{"compound": "Mg3PtGa3Ge2", "space_group": "P-62m", "method": "DFT-r2SCAN", "formation enthalpy [eV/atom]": -0.39}
{"compound": "tetragonal BeFe2Ti3", "space_group": "P4/mmm", "method": "DFT-r2SCAN", "formation enthalpy [eV/atom]": -0.21}